a short-circuited Mo(110)/wurtzite Al$_{0.67}$Sc$_{0.33}$N(0001)/Mo(110) capacitor (8 cation planes thick, ordered alloy with zigzag chains of the rarer cation, bcc Mo strained to fit the film, abrupt single-domain model, with Ta in place of the metal of the electrode's first plane at its top interface, polarized away from the top interface, planes counted from the interface that the polarization points away from) was studied in r²SCAN+rVV10 (remark: not checked against measurements), where its out-of-plane polar cation–anion displacement in cation layer 1 equals 0.56 Å, its out-of-plane polar cation–anion displacement in cation layer 2 equals 0.52 Å, its out-of-plane polar cation–anion displacement in cation layer 3 equals 0.53 Å, its out-of-plane polar cation–anion displacement in cation layer 4 equals 0.53 Å, its out-of-plane polar cation–anion displacement in cation layer 5 equals 0.53 Å and its out-of-plane polar cation–anion displacement in cation layer 6 equals 0.53 Å.

Within r²SCAN+rVV10, a shorted capacitor of tetragonal (P4mm) KNbO3 (001) between TiN(001) electrodes (16 cation planes thick, ending in NbO2 below and KO above, rock-salt TiN strained to fit the film, started as one domain, polarized toward the top interface, polarity named as it started, planes counted from the interface that the polarization points away from) (remark: not checked against measurements; the electrode is strained by up to 6.0%; the film split into two opposed domains, so its polarization and field are only means) is found to have an out-of-plane polar cation–anion displacement in cation layer 1 of 0.21 Å, an out-of-plane polar cation–anion displacement in cation layer 2 of 0.12 Å, an out-of-plane polar cation–anion displacement in cation layer 3 of 0.16 Å, an out-of-plane polar cation–anion displacement in cation layer 4 of 0.09 Å, an out-of-plane polar cation–anion displacement in cation layer 5 of 0.12 Å and an out-of-plane polar cation–anion displacement in cation layer 6 of 0.07 Å.

a shorted capacitor of wurtzite AlN (0001) between RuAl(110) electrodes (8 cation planes thick, CsCl-type RuAl strained to fit the film, abrupt single-domain model, polarized from bottom to top, with one N moved from the film's outermost layer into the electrode at the bottom interface, one per 83 Å², neutral cell, planes counted from the interface that the polarization points away from) was studied in r²SCAN+rVV10 (remark: not checked against measurements; the electrode is strained by up to 6.2%), where its out-of-plane polar cation–anion displacement in cation layer 1 equals 0.56 Å, its out-of-plane polar cation–anion displacement in cation layer 2 equals 0.59 Å, its out-of-plane polar cation–anion displacement in cation layer 3 equals 0.59 Å, its out-of-plane polar cation–anion displacement in cation layer 4 equals 0.59 Å, its out-of-plane polar cation–anion displacement in cation layer 5 equals 0.59 Å and its out-of-plane polar cation–anion displacement in cation layer 6 equals 0.59 Å.

a short-circuited Ag(001)/PbZr$_{0.5}$Ti$_{0.5}$O$_{3}$(001)/Ag(001) capacitor with a tetragonal P4mm film (16 cation planes thick, ending in (Zr,Ti)O2 below and PbO above, ordered alloy, fcc Ag strained to fit the film, single domain, polarized toward the top interface, planes counted from the interface that the polarization points away from) was studied in r²SCAN+rVV10 (remark: not checked against measurements), where its out-of-plane polar cation–anion displacement in cation layer 1 equals 0.38 Å, its out-of-plane polar cation–anion displacement in cation layer 2 equals 0.40 Å, its out-of-plane polar cation–anion displacement in cation layer 3 equals 0.34 Å, its out-of-plane polar cation–anion displacement in cation layer 4 equals 0.45 Å, its out-of-plane polar cation–anion displacement in cation layer 5 equals 0.34 Å and its out-of-plane polar cation–anion displacement in cation layer 6 equals 0.45 Å.

Within r²SCAN+rVV10, a short-circuited W(110)/HfO$_{2}$(001)/W(110) capacitor with a polar Pca2_1 film (8 cation planes thick, bcc W strained to fit the film, abrupt single-domain model, polarization counted from cubic fluorite, with 1 O added for each outermost cation at its top interface, polarized away from the top interface, planes counted from the interface that the polarization points away from) (remark: not checked against measurements) is found to have an out-of-plane polar cation–anion displacement in cation layer 1 of 0.32 Å, an out-of-plane polar cation–anion displacement in cation layer 2 of 0.28 Å, an out-of-plane polar cation–anion displacement in cation layer 3 of 0.29 Å, an out-of-plane polar cation–anion displacement in cation layer 4 of 0.30 Å, an out-of-plane polar cation–anion displacement in cation layer 5 of 0.30 Å and an out-of-plane polar cation–anion displacement in cation layer 6 of 0.30 Å.

Within r²SCAN+rVV10, a shorted capacitor of wurtzite AlN (0001) between WSi2(110) electrodes (8 cation planes thick, tetragonal WSi2 strained to fit the film, abrupt single-domain model, polarized from bottom to top, with one N vacancy in the outermost layer at the bottom interface, one per 75 Å², neutral cell, planes counted from the interface that the polarization points away from) (remark: not checked against measurements; an electrode reconstructed) is found to have an out-of-plane polar cation–anion displacement in cation layer 1 of 0.56 Å, an out-of-plane polar cation–anion displacement in cation layer 2 of 0.59 Å, an out-of-plane polar cation–anion displacement in cation layer 3 of 0.60 Å, an out-of-plane polar cation–anion displacement in cation layer 4 of 0.60 Å, an out-of-plane polar cation–anion displacement in cation layer 5 of 0.60 Å and an out-of-plane polar cation–anion displacement in cation layer 6 of 0.60 Å.

a short-circuited Pt(111)/wurtzite AlN(0001)/Pt(111) capacitor (8 cation planes thick, fcc Pt strained to fit the film, single domain, with 1/3 O added for each outermost cation at its top interface, polarized away from the top interface, planes counted from the interface that the polarization points away from) was studied in r²SCAN+rVV10 (remark: not checked against measurements; an electrode reconstructed; an interface reacted), where its out-of-plane polar cation–anion displacement in cation layer 1 equals 1.67 Å, its out-of-plane polar cation–anion displacement in cation layer 2 equals 0.59 Å, its out-of-plane polar cation–anion displacement in cation layer 3 equals 0.59 Å, its out-of-plane polar cation–anion displacement in cation layer 4 equals 0.59 Å, its out-of-plane polar cation–anion displacement in cation layer 5 equals 0.59 Å and its out-of-plane polar cation–anion displacement in cation layer 6 equals 0.59 Å.

a shorted metal/ferroelectric/metal capacitor with a tetragonal BaTiO$_{3}$ (001) film (space group P4mm) between a SrO-ended SrRuO$_{3}$(001) bottom contact and a Pt(001) top contact (17 cation planes thick, ending in TiO2, cubic perovskite SrRuO3 and fcc Pt strained to fit the film, abrupt single-domain model, polarized away from the top interface, reached by spontaneous reversal from the opposite polarity, planes counted from the interface that the polarization points away from) was studied in r²SCAN+rVV10 (remark: not checked against measurements), where its out-of-plane polar cation–anion displacement in cation layer 1 equals 0.04 Å, its out-of-plane polar cation–anion displacement in cation layer 2 equals 0.12 Å, its out-of-plane polar cation–anion displacement in cation layer 3 equals 0.13 Å, its out-of-plane polar cation–anion displacement in cation layer 4 equals 0.12 Å, its out-of-plane polar cation–anion displacement in cation layer 5 equals 0.13 Å and its out-of-plane polar cation–anion displacement in cation layer 6 equals 0.11 Å.

Within r²SCAN+rVV10, a short-circuited Ru(0001)/ZrO$_{2}$(111)/Ru(0001) capacitor with a polar Pca2_1 film (6 cation planes thick, hcp Ru strained to fit the film, abrupt single-domain model, polarization counted from cubic fluorite, polarized from bottom to top, with one O vacancy just under cation plane 3 from the bottom (by its place in the cubic fluorite), on a site that is fourfold in the bulk, one per 46 Å², neutral cell, planes counted from the interface that the polarization points away from) (remark: not checked against measurements) is found to have an out-of-plane polar cation–anion displacement in cation layer 1 of 0.15 Å, an out-of-plane polar cation–anion displacement in cation layer 2 of 0.16 Å, an out-of-plane polar cation–anion displacement in cation layer 3 of 0.21 Å, an out-of-plane polar cation–anion displacement in cation layer 4 of 0.20 Å, an out-of-plane polar cation–anion displacement in cation layer 5 of 0.20 Å and an out-of-plane polar cation–anion displacement in cation layer 6 of 0.25 Å.

a shorted capacitor of polar (Pca21) HfO2 (111) between Ru(0001) electrodes (6 cation planes thick, hcp Ru strained to fit the film, abrupt single-domain model, polarization counted from cubic fluorite, polarized from bottom to top, with one O vacancy just under cation plane 2 from the bottom (by its place in the cubic fluorite), on a site that is fourfold in the bulk, one per 45 Å², neutral cell, planes counted from the interface that the polarization points away from) was studied in r²SCAN+rVV10 (remark: not checked against measurements), where its out-of-plane polar cation–anion displacement in cation layer 1 equals -0.07 Å, its out-of-plane polar cation–anion displacement in cation layer 2 equals 0.20 Å, its out-of-plane polar cation–anion displacement in cation layer 3 equals 0.22 Å, its out-of-plane polar cation–anion displacement in cation layer 4 equals 0.22 Å, its out-of-plane polar cation–anion displacement in cation layer 5 equals 0.22 Å and its out-of-plane polar cation–anion displacement in cation layer 6 equals 0.28 Å.

a wurtzite Al$_{0.67}$Sc$_{0.33}$N(0001) film sandwiched between Ti-terminated TiN(111) electrodes under short-circuit conditions (8 cation planes thick, ordered alloy with zigzag chains of the rarer cation, rock-salt TiN strained to fit the film, single domain, with Mg in place of all the outermost cations at its top interface, polarized away from the top interface, planes counted from the interface that the polarization points away from) was studied in r²SCAN+rVV10 (remark: not checked against measurements; the electrode is strained by up to 5.6%), where its out-of-plane polar cation–anion displacement in cation layer 1 equals 1.02 Å, its out-of-plane polar cation–anion displacement in cation layer 2 equals 0.53 Å, its out-of-plane polar cation–anion displacement in cation layer 3 equals 0.51 Å, its out-of-plane polar cation–anion displacement in cation layer 4 equals 0.51 Å, its out-of-plane polar cation–anion displacement in cation layer 5 equals 0.51 Å and its out-of-plane polar cation–anion displacement in cation layer 6 equals 0.51 Å.

Within r²SCAN+rVV10, a short-circuited Al(001)/BaTiO$_{3}$(001)/Al(001) capacitor with a tetragonal P4mm film (17 cation planes thick, ending in BaO, fcc Al strained to fit the film, started as one domain, polarity named as it started, planes counted from the interface that the polarization points away from) (remark: not checked against measurements; the film split into two opposed domains, so its polarization and field are only means; an electrode reconstructed) is found to have an out-of-plane polar cation–anion displacement in cation layer 1 of 0.52 Å, an out-of-plane polar cation–anion displacement in cation layer 2 of 0.19 Å, an out-of-plane polar cation–anion displacement in cation layer 3 of 0.16 Å, an out-of-plane polar cation–anion displacement in cation layer 4 of 0.16 Å, an out-of-plane polar cation–anion displacement in cation layer 5 of 0.12 Å and an out-of-plane polar cation–anion displacement in cation layer 6 of 0.13 Å.